Simulation summary

## 3R-calcium disilicide
DFT-r2SCAN results
electronic DOS in a window of about ±0.2 eV centered on the Fermi energy: 0.235 states/eV per atom
mean Fermi speed: 3.896 10⁵ m/s

## InGaAs2 in Pmc21
DFT-PBE results
mean atomic volume: 26.6 Å³ per atom

## normal spinel magnesium orthotitanate, Cl_O, 12.5% Cl doping
DFT (LDA) results
calculated largest spacing between adjacent energy levels near the Fermi level: 3.109 eV
calculated occupied-unoccupied gap: 0.254 eV

## CrB-type scandium monosilicide, (001)-oriented surface, thickness t = 9.1 Å
DFT-PBEsol results
workfunction: 3.83 eV